Simulation summary

With r2SCAN+rVV10, we obtain for the etch step (*Si)SiCl3 + Cl(g) → *Si• + SiCl4(g) (Cl• breaking the last Si-Si back bond; once the site has reacted with 2 HCl) on Si(100)(2×1)-H, one H atop each dimer atom (1.18 nm² supercell) (remark: this method missed its lab check on barriers; a barrierless path may exist; its electronic state is in doubt; semilocal DFT tends to lower or remove radicals' barriers; the saddle covers only a later part of the step) an E_a from the initial state of the path of 0.11 eV and an overall energy barrier, desorption included (largest energy rise from any state to any later state) of 0.34 eV.
With HSE06-D3(BJ)//r2SCAN+rVV10 with a ωB97M-V cluster correction, we obtain for the etch step (*O)2SiF2 + CF4(g) → (*O)SiF3 + *OCF3 (CF4 breaking the Si-O back bond) on a-SiO2 (4.1 F/nm²) (at the Si atom initially bonded to two F (1.56, 1.58 Å) and two O (1.60, 1.61 Å), 1.61 Å bond cleaved, 1.45 nm² surface cell) (remark: r2SCAN+rVV10 missed its lab check on barriers; one patch of a glass that a learned potential made; one site of one small amorphous model; the surface is metastable, as it has a lower form) an energy barrier from the adsorbed reactants to the transition state of 3.36 eV, a TS energy relative to isolated reactants of 3.14 eV, a reverse activation barrier of 2.99 eV and an overall forward barrier (maximum energy rise between any two states in reaction order) of 3.36 eV.
Calculations on the reaction Cl* + H* → HCl(g) (recombinative desorption) at neighbouring atoms of two dimers in one row (Ge-Cl and Ge-H) on otherwise unpassivated Si(001)-(2×1) (2.36 nm² supercell) with RPBE//r2SCAN+rVV10 (remark: r2SCAN+rVV10 missed its lab check on barriers; a state with two lone dangling bonds may have a lower, spin-polarized form) yield a reaction barrier of 1.06 eV, a reverse barrier height with respect to the products in their adsorbed state of 0.03 eV and an overall activation energy, largest rise from any state to a later one, with desorption included of 1.06 eV.
With r2SCAN+rVV10, we obtain for the etch step (*N)2(*NH)SiF + HCl(g) → (*N)(*NH)SiClF + *NH (HCl breaking the Si-N back bond (to *N)) on β-Si3N4(0001) with 6.0 OH and 6.0 NH per nm² (1.50 nm² cell) (remark: this method missed its lab check on barriers; the surface is metastable, as it has a lower form) an energy barrier from the adsorbed reactants to the transition state of 1.53 eV, a TS energy relative to isolated reactants of 1.23 eV, an activation energy E_a of the reverse reaction from an intermediate of 0.16 eV and an overall forward barrier (maximum energy rise between any two states in reaction order) of 1.53 eV.